First-principles data

[harmonic transition-state theory on RPBE//rev-vdW-DF2] reaction TiCpCl3* + Al* → TiCpCl2* + AlCl* on Al-terminated γ-TiAl(110) (remark: may include the slab's own magnetism): log10 of the forward rate constant in s⁻¹ (200 °C, per site at unit coverages) = 9.4, log10 of the forward rate constant in s⁻¹ (300 °C, per site at unit coverages) = 9.9, log10 of the forward rate constant in s⁻¹ (400 °C, per site at unit coverages) = 10.3, log10 of the backward rate constant in s⁻¹ (300 °C, per site at unit coverages) = -0.6
[r²SCAN+rVV10] CF₄/(2×1)-O/W(110) with half a monolayer of threefold-site O, coverage 0.88 per nm², intact: net Bader charge on the adsorbate = -0.02 e, work function change on adsorption = -0.09 eV
[HSE06+rVV10 on r²SCAN+rVV10 geometries] lone In atom on a substrate-free pristine 1T-HfSe₂ single layer (remark: the same calculation in r2SCAN+rVV10 missed its lab check): binding energy (at its deepest site, against the free atom, positive if bound) = 2.19 eV
[PBE0-D3(BJ)//ωB97X-D3(BJ)] gas-phase DEA reaction SnF₃Cl + e⁻ → SnF₃⁻ + Cl (remark: not checked against measurements): thermochemical threshold energy at 0 K = -0.53 eV
[LAK on r²SCAN geometries] a-In-Zn-O (cation ratio In:Zn = 1:3), O atom (bonded to 3 Zn; to 4 Zn without the defect; 1.49 Å from the defect) at interstitial H (charge -1; as a hydroxyl; nearest metals Zn at 2.3 Å, Zn at 2.3 Å, Zn at 2.4 Å, Zn at 2.5 Å and Zn at 2.7 Å) (remark: such values missed their lab check; a learned potential made the glass; it may ionize in a larger cell; metals trap two of the electrons, and in HSE06 such forms are almost never as stable as charge +1; includes a lasting rearrangement of the glass): quadrupole coupling C_Q of ¹⁷O = 2.93 MHz
[rev-vdW-DF2 with HSE06 band edges] Si₂CN₄ (space group Aea2), In_Si, with the pure elements as reservoirs (remark: not converged with the cell's size; not checked against measurements): formation energy with Fermi level in mid gap = 3.52 eV, most stable charge with Fermi level in mid gap = -1 e
[DFT (r2SCAN)] amorphous phase of InGaZnO₄ (270 K/ps quench), O atom (bonded to 1 In and 3 Zn; to 1 In, 1 Ga and 2 Zn without the defect; 2.25 Å from the defect) at an O vacancy (charge +2; the missing O was bonded to 1 In, 1 Ga and 2 Zn; nearest metals Zn at 1.6 Å, In at 2.3 Å, Zn at 2.3 Å, Ga at 2.7 Å and In at 3.4 Å) (remark: such values missed their lab check; a learned potential made the glass): quadrupole coupling C_Q of ¹⁷O = 2.07 MHz, field-gradient asymmetry η = 0.63
[r²SCAN ΔSCF on r²SCAN+rVV10 geometries] TiSi₂(001) (Strukturbericht C54, clean surface), C atom (bonded to H, 2 C and Mg, and to Ti of the surface) of intact adsorbed MgCp2, coverage 0.64 per nm² (remark: not checked against measurements; the thin slab distorts; the surface is metastable, as it has a lower form; partly dissociated, with a bond stretched by over 18%): core-level C 1s binding-energy shift (relative to C bonded to H, 2 C and Mg in gaseous MgCp2, after adding the adsorbate-free surface's work function) = -1.75 eV, initial-state part of the C 1s shift (relative to C bonded to H, 2 C and Mg in gaseous MgCp2, after adding the adsorbate-free surface's work function) = 0.48 eV, final-state (screening) part of the C 1s shift (relative to C bonded to H, 2 C and Mg in gaseous MgCp2, after adding the adsorbate-free surface's work function) = -2.23 eV